Calculated properties

Mo vacancy in MoSi2 [I4/mmm] was studied in PBEsol + dilute-defect thermodynamics with r²SCAN vibrations (remark: the same calculation in r2SCAN missed its lab check on diffusion in compounds; may not be converged with the cell's size), where its log10 of the equilibrium defect site fraction (per lattice site) at 400 °C, on-stoichiometry equals -17.1, its log10 of the equilibrium defect concentration per lattice site at 400 °C with 0.2 at.% excess Mo equals -37.3 and its log10 of the equilibrium defect concentration per lattice site at 400 °C with 0.2 at.% excess Si equals -2.6.